Simulation summary

## tetragonal Nb5Si3 (space group I4/mcm), biaxially strained by -3.6% in the (110) plane
DFT-r2SCAN results
a: 6.553 Å
c lattice constant: 11.46 Å
volumetric mass density: 7.425 g/cc
average distance from each atom to its closest neighbor: 2.522 Å
distance from niobium to the closest atom in its first coordination shell: 2.518 Å
largest Nb–ligand distance in the first coordination shell: 3.170 Å
lab value: unstrained Nb5Si3 (I4/mcm): density = 7.16 g/cm³; unstrained Nb5Si3 (tetragonal, I4/mcm): a = 6.57, c = 11.881 Å

## trigonal GaAlN2 (space group P3m1), 25% unlike-species pairs, P3m1 ordering
LAK results
theoretical band gap: 3.42 eV

## orthorhombic CdSnAs2 (space group Ama2)
DFT-r2SCAN results
cell volume per atom: 28.5 Å3/atom

## Sr4CrFeO6 (space group C2/m)
DFT-r2SCAN results
cell volume per atom: 14.9 Å3/atom